First-principles data

Within r²SCAN+rVV10, ZrPuRb2Te4 in P2/m is found to have a plasma energy of 1.33 eV, a root-mean-square Fermi velocity of 2.21 ×10⁵ m/s, a ρ0 × λ of 67.4 ×10⁻¹⁶ Ω m², a ħω_p,min of 0.26 eV, an ωp,max of 1.64 eV and a ρλ product along the best axis of 43.1 ×10⁻¹⁶ Ω m².

ZnPd2Ti in Pmmn was studied in r2SCAN, where its Re(ε) at 633 nm equals -0.11 and its imaginary part of the relative permittivity at 633 nm equals 23.

Within r2SCAN, NpCd2CaO6 in R3 is found to have a heat of formation of -2.42 eV/atom.

YPd2Sn in Fm-3m was studied in r2SCAN, where its number of electrons in occupied 5p states per Sn atom equals 2.9 and its Sn 5p-band center vs. EF (occupied states) equals -3.06 eV.

InAuK2Cl6 in P1 was studied in HSE06, where its computed Eg^dir equals 4.21 eV, its computed electronic band gap Eg with SOC included equals 3.84 eV and its computed Eg^dir (with SOC) equals 4.05 eV.

InAuBa in P-62m was studied in r2SCAN, where its G-modulus equals 13.0 GPa, its Young's modulus of elasticity equals 35.0 GPa, its Poisson's ratio (μ) equals 0.35, its crystallographic density Dx equals 8.47 g/cc, its bulk modulus equals 33.8 GPa and its A^U equals 3.2.

RhGaSe3 in Pnma was studied in r²SCAN with spin–orbit coupling, where its valence-band spin splitting Δv equals 0.00 meV, its linear spin-splitting coefficient for holes equals 0.00 eV Å, its SOC-induced conduction-band spin splitting equals 0.00 meV and its spin-splitting coefficient αCB equals 0.00 eV Å.

Within r2SCAN, Ba2Au4Ge3Bi in P-4m2 is found to have a mean Ba Bader volume of 25.8 Å^3, a mean Au Bader volume of 25.9 Å^3, a mean Ge Bader volume of 20.3 Å^3 and a mean Bi Bader volume of 27.1 Å^3.

Within r2SCAN, Sn4Au2Ba3 in C2/m is found to have a computed electronic band gap Eg with SOC included of 0.00 eV.

Within r²SCAN+rVV10, Y3Sb2S in Immm is found to have a mean net atomic charge of Y from Bader analysis of 1.74 e, a mean net atomic charge of Sb from Bader analysis of -1.81 e and a mean net atomic charge of S from Bader analysis of -1.60 e.

La4SiBr6 in Pbam was studied in r²SCAN+rVV10, where its DOS(EF) equals 0.38 per eV per atom.

GdKSe4 in P4/nbm was studied in r²SCAN+rVV10, where its maximum local spin magnetic moment μ_spin within a sphere equals 7.02 Bohr magnetons.